Computed values

We ran PET-OMat-S (machine-learned potential) on CoPdPtNi<sub>2</sub> (Pc, no. 7) (2 + 2 superlattice) and found that its Hill shear modulus is 85.60 GPa, its Young's modulus E in the Hill approximation is 224.1 GPa, its isotropic Poisson ratio (VRH) is 0.309, its v<sub>L</sub> (polycrystal) is 5.024 km/s, its polycrystalline shear wave velocity is 2.641 km/s and its Θ<sub>D</sub> (elastic) is 374.6 K.
We ran GFN1-xTB (tight binding) on ordered Ga<sub>0.5</sub>Al<sub>0.5</sub>As<sub>0.25</sub>P<sub>0.5</sub>Sb<sub>0.25</sub> (Pm, no. 6) and found that its Hill shear modulus is 30.62 GPa, its Young's modulus E in the Hill approximation is 79.58 GPa, its maximum phonon frequency at Γ (simulation cell) is 406.4 cm^-1, its isotropic Poisson ratio (VRH) is 0.299, its calculated Vickers hardness (empirical relation) is 4.624 GPa and its v<sub>L</sub> (polycrystal) is 5.139 km/s.
When NbTiN<sub>2</sub> (P-3m1, no. 164) is calculated with MACE-MPA-0 (machine-learned potential), the Hill shear modulus is 158.7 GPa, the Young's modulus E in the Hill approximation is 410.7 GPa, the c<sub>11</sub> is 569.4 GPa, the c<sub>12</sub> is 204.8 GPa, the c<sub>13</sub> is 207.3 GPa and the c<sub>33</sub> is 611.4 GPa.
When ordered Mg<sub>0.5</sub>Zn<sub>0.5</sub>PbTe<sub>2</sub> (Cm, no. 8) is calculated with PET-OMat-S (machine-learned potential), the Hill shear modulus is 12.54 GPa, the Young's modulus E in the Hill approximation is 33.12 GPa, the maximum phonon frequency at Γ (simulation cell) is 236.1 cm^-1, the isotropic Poisson ratio (VRH) is 0.321, the v<sub>L</sub> (polycrystal) is 2.806 km/s and the polycrystalline shear wave velocity is 1.441 km/s.